Computed values

| Compound | System | Method | Remark | Result |
|---|---|---|---|---|
| alpha-cristobalite SiO₂ (101) surface carrying 4.9 × 10¹⁴ single silanols/cm² | band of the O-H stretch of weakly hydrogen-bonded OH bonded to Si (the lower in wavenumber of 2 such; one mode per cell) at the reacting site after the step Mg-O-H* + HfCl4 → Mg-O-HfCl3* + HCl (earlier: MgCp2 binds at O-H and loses Cp as CpH, then H2O replaces the grafted group's Cp with OH, releasing CpH), simulation cell of 1.6 nm² | GGA-PBEsol | not checked against measurements; the product may have lower forms | infrared band strength per cell for out-of-plane polarisation 330 km/mol |
| 2×1-reconstructed (100) face of silicon with one hydrogen atom chemisorbed on every dimer atom | band of the antisymmetric Mo-N stretch of N bonded to C and Mo (mixed with the C-N stretch of N bonded to C and Mo; rock of CH3 bonded to C; one mode per cell) at the reacting site after the step Si-H* + Mo(NtBu)2(NMe2)2 → Si-Mo(NtBu)2(NMe2)* + HNMe2, simulation cell of 1.2 nm² | rev-vdW-DF2 | not checked against measurements; the product may have lower forms | infrared band strength per cell for out-of-plane polarisation 0.2 km/mol |
| bare Ru(0001) | band of the W-C stretch of C bonded to O and W (2 modes per cell) at the reacting site after the step W(CO)6 → W(CO)5* + CO*, 1.0 nm² cell | r²SCAN+rVV10 | not checked against measurements; the product may have lower forms | infrared band strength per cell for out-of-plane polarisation 5.9 km/mol |
| a-InGaZnO₄ surface at a coverage of 6.9 OH/nm² | band of the O-H stretch of OH bonded to Ga and W (one mode per cell) at the reacting site after the step O-WF5* + H2O → O-WF4(OH)* + HF (earlier: WF6 binds at O-H and loses F as HF), simulation cell of 1.2 nm² | GGA-PBEsol | not checked against measurements; one small patch, and a learned potential made the glass; the product may have lower forms; rough, from few k-points | per-cell infrared absorption intensity summed over x and y in the surface plane 16 km/mol |
| NH₂/NH-terminated β-Si₃N₄(0001) (6.0 NH₂ nm⁻², 6.0 NH nm⁻²) | band of the antisymmetric C-H stretch of CH2 bonded to C and Si (one mode per cell) at the reacting site after the step N-H* + Si(nPr)(OMe)3 → N-Si(nPr)(OMe)2* + MeOH, simulation cell of 1.5 nm² | rev-vdW-DF2 | not checked against measurements; the product may have lower forms | infrared band strength per cell for out-of-plane polarisation 2.7 km/mol |